Computed values

With r2SCAN, we obtain for TiBa3O5 (P4/ncc) a ρ of 5.57 g/cm3, an E_compound − E_competing phases of -11 meV atom⁻¹ and a cohesive energy of 5.95 eV/atom.